Computed values

Cu3NiCoPt (No. 8) by MACE-MPA-0 (machine-learned potential) -> mean atomic volume 12.4 Å3/atom